Simulation summary

Task: estimate the PBEsol (partly with r2SCAN force constants) + T-matrix and Boltzmann transport result for a Re_Si center in 3C-silicon carbide in F4̄3m, cubic (q = +1, S = 2/2, without phonon–carrier scattering, n_def = 1×10²⁰ cm⁻³) (remark: the same calculation in r2SCAN missed its lab check on dopants that give free carriers; leaves out scattering by the defect's spin or reorientation).
Answer: ⟨τ_ph-def⁻¹⟩ at 2 THz (mass difference only) 4.0 ns⁻¹, ⟨τ_ph-def⁻¹⟩ at 3 THz (mass difference only) 58 ns⁻¹, ⟨τ_ph-def⁻¹⟩ at 4 THz (mass difference only) 740 ns⁻¹, ⟨τ_ph-def⁻¹⟩ at 6 THz (mass difference only) 110 ns⁻¹, ⟨τ_ph-def⁻¹⟩ at 8 THz (mass difference only) 65 ns⁻¹ and ⟨τ_ph-def⁻¹⟩ at 12 THz (mass difference only) 68 ns⁻¹